Computed values

W<sub>3</sub>Co<sub>2</sub>Al<sub>3</sub> (P-62m) (-2.4% biaxial strain parallel to (11-20)) was studied in EAM (force field) (remark: doubtful: the cells may differ in a second way, such as a distortion that only some of them made, so their differences needn't come from the stated change), where its energy relative to the unstrained structure equals -58.24 meV atom⁻¹ and its average in-plane stress (tensile positive) equals 3.824 GPa.

Within SevenNet-0 (machine-learned potential), MgLa<sub>2</sub>Zn<sub>3</sub> (P4/mmm) is found to have a mean atomic volume of 24 Å³ per atom.